Simulation summary

Calculations on an In atom (bonded to 5 O; 2.94 Å from the defect) at interstitial H (charge -1; as H on metal; nearest metals In at 1.9 Å, In at 2.5 Å, In at 2.5 Å, Zn at 2.5 Å and Ga at 2.7 Å) in amorphous InGaZnO_x (In/Ga/Zn molar ratio 2/1/3) with DFT-r2SCAN (remark: such values missed their lab check, which had only other elements; a learned potential made the glass; usually not the lowest form at this charge) yield a ¹¹⁵In nuclear quadrupole coupling constant (C_Q) of 400 MHz and an electric-field-gradient (EFG) asymmetry η of 0.54.
With DFT-HSE06, we obtain for Al_Ga-F complex near the a-HfO2/a-InGaZnO4 interface (1.0 Å into the amorphous InGaZnO4 from interface 1) (remark: one site in one model; not checked against measurements) an E_bind of F (isolated-atom reference, positive = stable against loss of the atom), EF at the amorphous InGaZnO4 CBM of 2.96 eV.
Calculations on an As substitutional next to N at an interstitial site in diamond cubic silicon in Fd-3m (net spin 1 μB at charge +1 and 0 μB at charge 0) with DFT-HSE06 (remark: one charge is never the lowest (negative U); such values missed their lab check) yield an accepting-mode phonon energy ħΩ for charge state +1, along the +1/0 configuration coordinate of 17 meV, a Franck–Condon shift dFC in charge state 0, from the geometry of charge state +1 of 0.46 eV, a mean number of phonons emitted (Huang–Rhys factor) on relaxing in charge state 0 from the charge +1 geometry of 15, an accepting-mode phonon energy ħΩ for charge state 0, along the +1/0 configuration coordinate of 30 meV and a FWHM at 0 K of the luminescence from electron capture by a centre of charge +1 of 0.23 eV.
With G0W0@ωB97X-D3(BJ)//ωB97X-D3(BJ), we obtain for gaseous SbOBr2 (name: dibromooxoantimony) (remark: not checked against measurements) an ionisation energy of occupied level 19, counted from the highest, degenerate levels grouped of 28.5 eV and an ionisation energy of occupied level 20, counted from the highest, degenerate levels grouped of 30.5 eV.
With r2SCAN+rVV10, we obtain for dicobalt hexacarbonyl tert-butylacetylene adsorbed on bare Si0.5Ge0.5(100), with buckled dimers (p(2×2)) (coverage 0.41 per nm², intact) (remark: partly dissociated, with a bond stretched by over 18%; one random arrangement of the alloy) a total Bader charge summed over the adsorbate atoms, net of nuclear charge of -1.49 e and an adsorption-induced vacuum level shift of 0.05 eV.
Calculations on a surface Hf atom (bonded to 6 O, and to F of the adsorbate; 1.6 Å below the adsorbate-free surface's top heavy atom) beside reacted NF3 (split into F2N (on N) and F (on Hf)) on aminated monoclinic HfO2(001), with 3.8 bridging NH2 and 3.8 bridging OH per nm² (coverage 0.95 per nm²) with r2SCAN ΔSCF on r2SCAN+rVV10 geometries (remark: its lab check passed, but had no case like this; the surface is metastable, as it has a lower form; its calibration, in a metal, may not carry over; other products may be lower; less sure for a transition metal in a compound) yield a Hf 4f7/2 BE (vs. E_vac of the adsorbate-free surface, one-point calibration to experiment) of 21.02 eV.
With ωB97M-V//PBE0-D3(BJ), we obtain for the gas-phase reaction La(iPr-amd)3 + H2O → La(OH)(iPr-amd)2 + HiPr-amd (iPr-amd: N,N'-diisopropylacetamidinato) (remark: not checked against measurements) a free energy change ΔG for the reaction at 298 K, 1 bar of 4 kJ mol⁻¹, a free energy change ΔG for the reaction at 500 K, 1 bar of -13 kJ mol⁻¹ and a free energy change ΔG for the reaction at 700 K, 1 bar of -30 kJ mol⁻¹.
Calculations on a free-standing (010) film of 6 cation layers cut from polar orthorhombic (Pca21) Hf0.5Zr0.5O2 (polar axis c, Hf and Zr in alternate planes, 1×2 cell, bare) with r2SCAN+rVV10 (remark: not checked against measurements; it may have no barrier to the lower form; only metastable) yield an avg. cation Bader charge, cation layer no. 1 from higher-vacuum-level surface of 2.59 e, an avg. cation Bader charge, cation layer no. 2 from higher-vacuum-level surface of 2.66 e, an avg. cation Bader charge, cation layer no. 3 from higher-vacuum-level surface of 2.67 e, an avg. cation Bader charge, cation layer no. 4 from higher-vacuum-level surface of 2.67 e, an avg. cation Bader charge, cation layer no. 5 from higher-vacuum-level surface of 2.66 e and an avg. cation Bader charge, cation layer no. 6 from higher-vacuum-level surface of 2.58 e.